{"compound": "a shorted capacitor of polar (Pca21) Hf0.5Zr0.5O2 (001) between W(110) electrodes", "system": "8 cation planes thick, ordered alloy, at -1% biaxial strain, bcc W strained to fit the film, abrupt single-domain model, polarization counted from cubic fluorite", "method": "LDA on r²SCAN+rVV10 geometries", "remark": "not checked against measurements", "normal component of the electric field within the film (negative if directed against the polarisation) [MV/cm]": 2.0}
{"compound": "RuO2/o-Hf0.5Zr0.5O2/RuO2 stack in short circuit ((001)-oriented Pca2_1 film, O-terminated (100) electrodes)", "system": "10 cation planes thick, ordered alloy, rutile RuO2 strained to fit the film, abrupt single-domain model, polarization counted from cubic fluorite", "method": "LDA on r²SCAN+rVV10 geometries", "remark": "not checked against measurements; sensitive to spin", "normal component of the electric field within the film (negative if directed against the polarisation) [MV/cm]": -6.5}